crystal & symmetry & system & method & substitution energy [eV] \\
\hline
InAlN$_2$ & Cm & Si substituting for N (SiN) (next to 3 Al and 1 In), ε$_{biaxial}$ = +1%, strain plane (10$\bar{1}$0) in the ordered-cell basis, doping level 1/16 & SevenNet-l3i5 (machine-learned potential) & 3.74 \\